Calculated properties

formula, space group, theory, remark, bulk over shear modulus, longitudinal sound speed [km/s], transverse sound speed [km/s], mean sound speed [km/s], Debye temperature [K], minimum lattice thermal conductivity [W/(m K)]
intermetallic MnRh6Pd, P4/mmm, DFT (r2SCAN), "metallic, and in good metals electrons carry most of the heat", 2.02, 5.77, 3.15, 3.52, 436, 1.2
manganese iron sulfide MnFeS3, P21/m, DFT (r2SCAN), -, 1.82, 4.93, 2.78, 3.09, 357, 0.88
palladium tin germanide Pd9SnGe2, P4/mmm, DFT (r2SCAN), "metallic, and in good metals electrons carry most of the heat", 3.12, 4.72, 2.24, 2.52, 303, 0.83
Zr4RhPt, I422, DFT (r2SCAN), "metallic, and in good metals electrons carry most of the heat", 6.25, 4.31, 1.56, 1.78, 195, 0.56
C11H4O3S2, P21, r2SCAN+rVV10, -, 1.78, 3.80, 2.15, 2.39, 314, 0.88
barium tantalum oxide Ba8Ta7O24, P3m1, DFT (r2SCAN), "metallic, and in good metals electrons carry most of the heat", 2.10, 5.12, 2.76, 3.09, 377, 1.0
BaLu2Si3O10, P21/m, DFT (r2SCAN), -, 2.18, 5.52, 2.95, 3.29, 414, 1.1
zinc manganese sulfide ZnMnS2, P3m1, DFT (r2SCAN), -, 2.73, 5.22, 2.59, 2.91, 316, 0.77
intermetallic La3RhPt2Sn3, P-62m, DFT (r2SCAN), "metallic, and in good metals electrons carry most of the heat", 2.13, 4.08, 2.19, 2.45, 254, 0.57
Mg2Cd3TeS4, I-4m2, r2SCAN+rVV10, -, 3.51, 4.34, 1.97, 2.22, 224, 0.53
C9H13N5S2, P-1, r2SCAN+rVV10, -, 2.25, 3.88, 2.05, 2.29, 323, 1.0
CaPtSi, Pnma, DFT (r2SCAN), "metallic, and in good metals electrons carry most of the heat", 2.62, 4.61, 2.32, 2.60, 292, 0.73
calcium germanide Ca7Ge6, Pnma, DFT (r2SCAN), "metallic, and in good metals electrons carry most of the heat", 1.45, 4.96, 2.97, 3.29, 332, 0.70
SrVF6, P-1, r2SCAN+U, -, 2.26, 4.35, 2.30, 2.57, 329, 0.92
Heusler HoAg2In, -, DFT (r2SCAN), "metallic, and in good metals electrons carry most of the heat", 3.16, 3.56, 1.68, 1.89, 205, 0.51
Li3Tl, Fm-3m, DFT (r2SCAN), "metallic, and in good metals electrons carry most of the heat", 1.72, 2.96, 1.69, 1.88, 213, 0.51